DFT results

When TaFe4Ir [F-43m] is calculated with r2SCAN, the V/N is 12.9 Å³ per atom.